compound, space group, case, functional, calculated smallest direct gap [eV]
Ba3B2Ti3O12, P-62m, "biaxial ε_∥ = +1.6%, (0001) plane", HSE, 4.140